r2SCAN meta-GGA predicts that BeZn2Cs2Te4 in Ibam has a net magnetic moment μ of 0.00 μB/atom.

r2SCAN+rVV10 gives BeCd3Te4 in I-42m a K0 of 47 GPa.